| formula | system | functional | remark | result |
|---|---|---|---|---|
| pair of neutral O and Kr atoms in vacuum | lowest electronic state found, relative to the separate atoms | scalar-relativistic CCSD(T) | not checked against measurements | interaction energy at a separation of 1.6 Å 1.999 eV; interaction energy at a separation of 1.8 Å 1.362 eV; interaction energy at a separation of 2 Å 1.378 eV; interaction energy at a separation of 2.2 Å 0.681 eV; interaction energy at a separation of 2.4 Å 0.320 eV; interaction energy at a separation of 2.6 Å 0.139 eV |
| an isolated pair of neutral Al and Sc atoms | lowest electronic state found, relative to the separate atoms | scalar-relativistic PBE0 | not checked against measurements | interaction energy at a separation of 1.6 Å 6.479 eV; interaction energy at a separation of 1.8 Å 3.040 eV; interaction energy at a separation of 2 Å 0.855 eV; interaction energy at a separation of 2.2 Å -0.385 eV; interaction energy at a separation of 2.4 Å -0.958 eV |
| pair of neutral Cu and Br atoms in vacuum | lowest electronic state found, relative to the separate atoms | scalar-relativistic LDA | not checked against measurements | interaction energy at a separation of 1.2 Å 35.12 eV; interaction energy at a separation of 1.3 Å 20.34 eV; interaction energy at a separation of 1.4 Å 10.90 eV; interaction energy at a separation of 1.5 Å 4.853 eV; interaction energy at a separation of 1.6 Å 1.017 eV; interaction energy at a separation of 1.8 Å -2.788 eV |
| pair of neutral Kr and Cs atoms in vacuum | lowest electronic state found, relative to the separate atoms | scalar-relativistic PBE0 | not checked against measurements | interaction energy at a separation of 0.7 Å 987.3 eV; interaction energy at a separation of 0.8 Å 604.3 eV; interaction energy at a separation of 0.9 Å 388.6 eV; interaction energy at a separation of 1 Å 262.3 eV; interaction energy at a separation of 1.1 Å 183.1 eV; interaction energy at a separation of 1.2 Å 129.8 eV |
| pair of neutral H and Rb atoms in vacuum | lowest electronic state found, relative to the separate atoms | scalar-relativistic ωB97M-V | not checked against measurements | interaction energy at a separation of 0.05 Å 7143.8 eV; interaction energy at a separation of 0.07 Å 4477.6 eV; interaction energy at a separation of 0.1 Å 2630.4 eV; interaction energy at a separation of 0.125 Å 1835.0 eV; interaction energy at a separation of 0.15 Å 1335.8 eV; interaction energy at a separation of 0.2 Å 769.7 eV |
| pair of neutral Ga and W atoms in vacuum | lowest electronic state found, relative to the separate atoms | scalar-relativistic LDA | not checked against measurements | interaction energy at a separation of 0.8 Å 449.3 eV; interaction energy at a separation of 0.9 Å 270.3 eV |
| pair of neutral La and Hf atoms in vacuum | lowest electronic state found, relative to the separate atoms | scalar-relativistic ωB97M-V | not checked against measurements; lacks spin-orbit coupling, which matters here | interaction energy at a separation of 1.1 Å 192.7 eV; interaction energy at a separation of 1.2 Å 125.4 eV; interaction energy at a separation of 1.3 Å 82.43 eV; interaction energy at a separation of 1.4 Å 53.87 eV; interaction energy at a separation of 1.5 Å 34.91 eV; interaction energy at a separation of 1.6 Å 22.29 eV |
| pair of neutral V and Ni atoms in vacuum | lowest electronic state found, relative to the separate atoms | scalar-relativistic LDA | not checked against measurements | interaction energy at a separation of 0.2 Å 11708.4 eV; interaction energy at a separation of 0.25 Å 7098.3 eV; interaction energy at a separation of 0.3 Å 4553.4 eV; interaction energy at a separation of 0.35 Å 3083.2 eV; interaction energy at a separation of 0.4 Å 2185.7 eV; interaction energy at a separation of 0.45 Å 1566.6 eV |
| pair of neutral Y and Rh atoms in vacuum | lowest electronic state found, relative to the separate atoms | scalar-relativistic PBE0 | not checked against measurements | interaction energy at a separation of 0.3 Å 10477.1 eV; interaction energy at a separation of 0.35 Å 7119.8 eV; interaction energy at a separation of 0.4 Å 5053.4 eV; interaction energy at a separation of 0.45 Å 3545.5 eV; interaction energy at a separation of 0.5 Å 2553.0 eV; interaction energy at a separation of 0.6 Å 1436.9 eV |
| an isolated pair of neutral He and As atoms | lowest electronic state found, relative to the separate atoms | scalar-relativistic CCSD(T) | not checked against measurements | interaction energy at a separation of 1.3 Å 4.563 eV; interaction energy at a separation of 1.4 Å 3.550 eV; interaction energy at a separation of 1.5 Å 2.918 eV; interaction energy at a separation of 1.6 Å 2.514 eV; interaction energy at a separation of 1.8 Å 1.838 eV; interaction energy at a separation of 2 Å 1.031 eV |
| an isolated pair of neutral Zn and Lu atoms | lowest electronic state found, relative to the separate atoms | scalar-relativistic MP2 | not checked against measurements | interaction energy at a separation of 1.5 Å 17.83 eV; interaction energy at a separation of 1.6 Å 12.28 eV; interaction energy at a separation of 1.8 Å 6.063 eV; interaction energy at a separation of 2.2 Å 1.377 eV; interaction energy at a separation of 2.4 Å 0.415 eV; interaction energy at a separation of 2.6 Å -0.027 eV |
| pair of neutral Mg and Ar atoms in vacuum | lowest electronic state found, relative to the separate atoms | scalar-relativistic r2SCAN | not checked against measurements | interaction energy at a separation of 0.9 Å 94.56 eV; interaction energy at a separation of 1 Å 67.78 eV; interaction energy at a separation of 1.1 Å 48.44 eV; interaction energy at a separation of 1.2 Å 33.97 eV; interaction energy at a separation of 1.3 Å 23.48 eV; interaction energy at a separation of 1.4 Å 16.14 eV |
| pair of neutral Ne and Al atoms in vacuum | lowest electronic state found, relative to the separate atoms | scalar-relativistic PBE0 | not checked against measurements | interaction energy at a separation of 2.6 Å 0.113 eV; interaction energy at a separation of 2.8 Å 0.053 eV; interaction energy at a separation of 3 Å 0.021 eV |
| pair of neutral O and K atoms in vacuum | lowest electronic state found, relative to the separate atoms | scalar-relativistic MP2 | not checked against measurements | interaction energy at a separation of 1.4 Å 3.190 eV; interaction energy at a separation of 1.5 Å 1.305 eV; interaction energy at a separation of 1.6 Å -0.150 eV; interaction energy at a separation of 1.8 Å -1.960 eV |
| an isolated pair of neutral V and Cd atoms | lowest electronic state found, relative to the separate atoms | scalar-relativistic LDA | not checked against measurements | interaction energy at a separation of 1.2 Å 59.49 eV; interaction energy at a separation of 1.3 Å 39.23 eV; interaction energy at a separation of 1.4 Å 25.83 eV; interaction energy at a separation of 1.5 Å 17.01 eV; interaction energy at a separation of 1.6 Å 11.15 eV; interaction energy at a separation of 1.8 Å 4.559 eV |
| pair of neutral Cr and Ag atoms in vacuum | lowest electronic state found, relative to the separate atoms | scalar-relativistic MP2 | not checked against measurements | interaction energy at a separation of 2.4 Å -1.195 eV |
| pair of neutral P and Sb atoms in vacuum | lowest electronic state found, relative to the separate atoms | scalar-relativistic LDA | not checked against measurements | interaction energy at a separation of 2.2 Å -4.918 eV |
| pair of neutral Li and Sr atoms in vacuum | lowest electronic state found, relative to the separate atoms | scalar-relativistic LDA | not checked against measurements | interaction energy at a separation of 2.4 Å 0.719 eV; interaction energy at a separation of 2.6 Å 0.365 eV; interaction energy at a separation of 2.8 Å -0.012 eV; interaction energy at a separation of 3 Å -0.240 eV |
| pair of neutral In and Sb atoms in vacuum | lowest electronic state found, relative to the separate atoms | scalar-relativistic Hartree-Fock | not checked against measurements | interaction energy at a separation of 1.4 Å 52.05 eV; interaction energy at a separation of 1.5 Å 34.88 eV; interaction energy at a separation of 1.6 Å 23.63 eV; interaction energy at a separation of 1.8 Å 11.08 eV; interaction energy at a separation of 2 Å 5.078 eV; interaction energy at a separation of 2.2 Å 1.944 eV |
| an isolated pair of neutral N and Sr atoms | lowest electronic state found, relative to the separate atoms | scalar-relativistic r2SCAN | not checked against measurements | interaction energy at a separation of 1.6 Å 0.171 eV; interaction energy at a separation of 1.8 Å -1.412 eV; interaction energy at a separation of 2 Å -1.653 eV |
| pair of neutral Ar and Pt atoms in vacuum | lowest electronic state found, relative to the separate atoms | scalar-relativistic LDA | not checked against measurements | interaction energy at a separation of 0.7 Å 629.4 eV; interaction energy at a separation of 0.8 Å 373.9 eV; interaction energy at a separation of 0.9 Å 224.9 eV |
| pair of neutral Ti and Co atoms in vacuum | lowest electronic state found, relative to the separate atoms | scalar-relativistic Hartree-Fock | not checked against measurements | interaction energy at a separation of 0.5 Å 1070.6 eV; interaction energy at a separation of 0.6 Å 540.7 eV; interaction energy at a separation of 0.7 Å 289.3 eV; interaction energy at a separation of 0.8 Å 165.2 eV; interaction energy at a separation of 0.9 Å 99.40 eV; interaction energy at a separation of 1 Å 61.64 eV |
| pair of neutral Na and Ar atoms in vacuum | lowest electronic state found, relative to the separate atoms | scalar-relativistic Hartree-Fock | not checked against measurements | interaction energy at a separation of 2.6 Å 0.357 eV; interaction energy at a separation of 2.8 Å 0.253 eV; interaction energy at a separation of 3 Å 0.189 eV; interaction energy at a separation of 3.25 Å 0.135 eV |
| pair of neutral S and Tc atoms in vacuum | lowest electronic state found, relative to the separate atoms | scalar-relativistic r2SCAN | not checked against measurements; r2SCAN's free Tc atom has a configuration that isn't the lowest in CCSD(T) | interaction energy at a separation of 1.5 Å 6.397 eV; interaction energy at a separation of 1.6 Å 2.112 eV; interaction energy at a separation of 1.8 Å -2.888 eV; interaction energy at a separation of 2 Å -4.568 eV |